compound	system	theory	remark	result
α-cristobalite SiO2(101) with 4.9 single silanols per nm²	reaction O-GaEt2* + H2O → O-GaEt(OH)* + C2H6 (co-reactant's ligand exchange; following O-H* + GaEt3 → O-GaEt2* + C2H6; the grafted Ga is bonded to one O and one OH of the surface), 1.63 nm² cell	transition-state theory on HSE06-D3(BJ)//r2SCAN+rVV10	r2SCAN+rVV10 missed its lab check on barriers	log10 of the rate in s⁻¹ per unoccupied site for gas-phase reactant at 1 Torr crossing the barrier at 200 °C -1.6; log10 of the rate in s⁻¹ per unoccupied site for gas-phase reactant at 1 Torr crossing the barrier at 300 °C -1.1; log10 of the rate in s⁻¹ per unoccupied site for gas-phase reactant at 1 Torr crossing the barrier at 400 °C -0.7; log10 of the rate constant in s⁻¹ from the adsorbed state at 100 °C -3.0; log10 of the rate constant in s⁻¹ from the adsorbed state at 200 °C 0.1; log10 of the rate constant in s⁻¹ from the adsorbed state at 300 °C 2.1
otherwise H-covered Si(001)-2×1 with unrebonded SB steps	reaction SiHCl3(g) → SiHCl2* + Cl* (dissociative adsorption) at two neighbouring atoms of a step's edge (bare Si and bare Si), 4.73 nm² cell	transition-state theory on RPBE//r2SCAN+rVV10	r2SCAN+rVV10 missed its lab check on barriers; a higher saddle may lie on the way; a spin crossing wasn't calculated	log10 of the rate in s⁻¹ per unoccupied site for gas-phase reactant at 1 Torr crossing the barrier at 400 °C -7.6; log10 of the rate in s⁻¹ per unoccupied site for gas-phase reactant at 1 Torr crossing the barrier at 600 °C -5.6; log10 of the rate in s⁻¹ per unoccupied site for gas-phase reactant at 1 Torr crossing the barrier at 800 °C -4.2; log10 of the rate in s⁻¹ per unoccupied site for gas-phase reactant at 1 Torr crossing the barrier at 1000 °C -3.3